First-principles data

When a F-for-S substitution in erbium copper tin sulfide Er₃CuSnS₇ (P6₃) (6c site (0.12, 0.26, 0.59)) is calculated with r2SCAN with HSE06 band edges, the unpaired electron count at charge +1 is 0.00, the unpaired electron count at charge 0 is 1 and the unpaired electron count at charge -1 is 0.00.

We ran r2SCAN+rVV10 with HSE06 band edges on a Te vacancy in Ag₂Ga₂TeSe₃ (C2) and found that its unpaired electron count at charge +2 is 0.00, its unpaired electron count at charge 0 is 0.00, its unpaired electron count at charge -1 is 1 and its unpaired electron count at charge -2 is 0.00.

We ran r2SCAN with HSE06 band edges on Zn on the As site in orthorhombic BaZn₂As₂ (4c site (0.48, 0.25, 0.66)) (remark: further charges may be stable) and found that its unpaired electron count at charge 0 is 1 and its unpaired electron count at charge -1 is 0.00.

When S on the Tl site in thallium tantalum sulfide TlTaS₃ (Pnma) is calculated with r2SCAN with HSE06 band edges (remark: further charges may be stable), the unpaired electron count at charge +3 is 0.00, the unpaired electron count at charge +2 is 1 and the unpaired electron count at charge +1 is 0.00.